DFT results

Q: What does r²SCAN+rVV10 give for monoclinic AcSnN in P2$_1$/c, monoclinic?
A: The magnetic moment is 0.00 μ_B/atom.

Task: estimate the r2SCAN result for orthorhombic HfZrNi$_2$ in Amm2, orthorhombic.
Answer: magnetic moment 0.00 μ_B/atom

Task: estimate the mBJ result for hexagonal lead tetrafluoride in P6$_2$, hexagonal.
Answer: calculated difference between the lowest direct gap and the fundamental band gap in mBJ 0.00 eV

Task: estimate the PBEsol+DMFT at 600 K, paramagnetic result for Tl3V2Br9 in P63/mmc (double counting: following, kelvin: 600).
Answer: DMFT band gap in the paramagnetic phase 0.4 eV, maximum single-axis long-lived local moment of the paramagnetic phase from DMFT 2.1 Bohr magnetons and largest unscreened (instantaneous) local moment along one axis within DMFT 2.32 Bohr magnetons

Q: What does r2SCAN give for monoclinic titanium(III) oxide in C2/m, monoclinic (remark: the magnetic order is undecided)?
A: The magnetic moment is 0.13 μ_B/atom.

Task: estimate the r²SCAN+rVV10 result for trigonal TlAgCdSe$_2$ in P3m1, trigonal.
Answer: V/N 26.6 Å³ per atom

Q: What does r²SCAN+U give for tetragonal Sr$_5$La$_2$V$_2$O$_{11}$ in I4/mmm, tetragonal?
A: The V/N is 14.9 Å³ per atom.

Q: What does PBE give for tetragonal Sc$_2$RhAuSb$_2$ in I-42d, tetragonal?
A: The heat of formation is -0.92 eV per atom.

Q: What does HSE06 give for CdV2O5Cl2 in P21/m?
A: The calculated smallest direct band-gap energy E$_g$,dir is 1.85 eV.

Task: estimate the r²SCAN+U result for monoclinic Fe$_3$SbAs$_2$O$_{12}$ in P2$_1$/c, monoclinic.
Answer: maximum local magnetic moment 4.00 Bohr magnetons, J$_s$ 0.00 T and energetic preference for ferromagnetism over the lowest-lying alternative ordering -72 meV per magnetic atom

Task: estimate the r2SCAN result for Ni2FeSe2 in Ibam.
Answer: V/N 15.1 Å³ per atom

Q: What does PBE give for monoclinic bismuth antimonate?
A: The calculated smallest direct band-gap energy E$_g$,dir is 2.41 eV.

Task: estimate the r²SCAN+rVV10 result for tetragonal KAlGe$_3$O$_8$ in P4$_2$/m, tetragonal.
Answer: heat of formation -2.26 eV per atom

Task: estimate the a learned potential, harmonic, on a structure that the potential relaxed and DFT didn't result for Cs4KBr5 in I-4m2.
Answer: frequency of the softest zone-centre optic mode with a machine-learning interatomic potential (negative when imaginary) -7 cm^-1, ML-potential frequency of the top Gamma-point phonon excluding the LO shift 191 cm^-1, minimum phonon frequency over cell-doubling q-points with a machine-learned interatomic potential (negative values denote imaginary frequencies) -11 cm^-1, frequency of the most unstable phonon mode with a machine-learned interatomic potential (negative, or 0 if all modes are stable) -11 cm^-1 and highest phonon frequency from a machine-learned interatomic potential 200 cm^-1

Q: What does r2SCAN give for Ca2IrSi2 in Immm?
A: The energy relative to the most stable decomposition products is 13 meV atom⁻¹ and the total density of states (TDOS) at E$_F$ is 0.46 per eV per atom.

Q: What does r2SCAN give for monoclinic AgFeO(SO$_4$) in C2/c, monoclinic?
A: The magnetic moment is 0.00 μ_B/atom.

Task: estimate the r2SCAN result for RbGaO2 in Cmce.
Answer: V/N 17.5 Å³ per atom

Task: estimate the r²SCAN+rVV10 result for tetragonal In$_2$TeSe$_2$ in I4$_1$md, tetragonal.
Answer: heat of formation -0.58 eV per atom

Q: What does r²SCAN+U give for triclinic CuFe$_2$TiO$_6$ in P1, triclinic?
A: The heat of formation is -1.94 eV per atom.

Task: estimate the r²SCAN+U result for triclinic Na$_4$CuMn$_5$O$_{10}$ in P-1, triclinic.
Answer: calculated band gap E$_g$ 0.69 eV

Task: estimate the PBE+U result for monoclinic MgV$_2$O$_4$ in P2$_1$/c, monoclinic.
Answer: heat of formation -2.54 eV per atom

Q: What does HSE06 with spin-orbit coupling give for tetragonal NaTlI$_2$ in I4/mcm, tetragonal?
A: The calculated band gap E$_g$ is 1.99 eV.

Task: estimate the r2SCAN result for Fe4ZrN5 in I-4 (no spin).
Answer: D$_{calc}$ 6.26 g/cm3, cohesion energy 5.09 eV per atom and total density of states (TDOS) at E$_F$ 0.602 per eV per atom

Q: What does r²SCAN+D4 give for monoclinic AlOSCl$_5$ in P2$_1$/m, monoclinic?
A: The heat of formation is -1.22 eV per atom.